Simulation summary

At the RPBE level, the (Al_Ge + Bi_Ge) complex in germanium-I (at the measured lattice, charge 0, C3v symmetry) shows a mean Al–Ge distance over 3 neighbors of the defect Al atom in a 64-site cell with one k-point of 2.406 Å.